MACE-MPA-0 (machine-learned potential) run on SnSr6GeO2 (Imm2, no. 44) finished: transverse acoustic velocity v_T in polycrystalline form = 2.614 km s⁻¹, Debye characteristic temperature from elastic data = 288.5 K
DFT (r2SCAN) run on Ti4IrCo (P4/mmm), Hf substituting for Ti (next to 4 Co, 1 Ir and 9 Ti), 1 in 16 finished: N(E) within ~0.4 eV of E_F = 0.700 states/eV per atom, spin polarization near the Fermi level = 3.45 %, total magnetization of the cell = 2.356 μ_B, largest atomic spin magnetic moment = 1.240 μ_B
DFT (r2SCAN) run on AlAgPdHf (F-43m, no. 216), Ge_Al center, 1/8 substitution finished: substitutional energy = 0.79 eV
HSEsol run on HgCd4SeTe4 (Imm2, no. 44), (100) slab, d_slab = 6.8 Å finished: computed E_g^dir = 1.976 eV
v2-sregTM run on Al5Pd6 (Immm, no. 71), (001) slab, d_slab = 6.4 Å (remark: doubtful) finished: N(E) within ~0.2 eV of E_F = 0.411 states/eV per atom
DFT (r2SCAN) run on HgCaBr2 (R-3m, no. 166), (11-20) slab, d_slab = 14.5 Å finished: surface energy σ = 0.25 J/m2
r2SCAN+D3(BJ)-ATM run on TaVSn2Se8 (P-1) (remark: doubtful: it includes the strain energy of another functional's geometry) finished: enthalpy of formation = -0.63 eV atom⁻¹
r2SCAN+D3(BJ) run on Zr3S2Se4 (R3) finished: directionally averaged hole effective mass (harmonic mean) = 0.641 m_0
DFT (r2SCAN) run on PbAgNaSe2 (P2/c, no. 13) finished: enthalpy of formation = -0.64 eV atom⁻¹
mBEEF run on ScMnGe (I4/mmm) (remark: doubtful: it includes the strain energy of another functional's geometry) finished: enthalpy of formation = -0.50 eV atom⁻¹
PET-OMat-S (machine-learned potential) run on Ga6Cu4La (P-6m2, no. 187), neutral La_Cu center (8-fold site), 33-atom host supercell, chemical potentials taken from the elemental phases finished: E_form = 1.78 eV
optPBE-vdW run on ZrHfSeTe3 (P1, no. 1) finished: N(E) within ~0.4 eV of E_F = 0.241 states/eV per atom